Calculated properties

1. PtPdSi2 (No. 11), neutral missing silicon atom (v_Si) (site 1 of 2), vs. pure elements, 32 atoms/cell: PET-OMat-S (machine-learned potential) formation energy 0.96 eV